First-principles data

* C14H14N4O6 (P-1): r2SCAN + SOC spin splitting of the valence band 0.00 meV, valence-band spin-splitting constant 0.00 eV Å, spin splitting of the conduction band 0.00 meV, spin-splitting coefficient α for conduction electrons 0.00 eV Å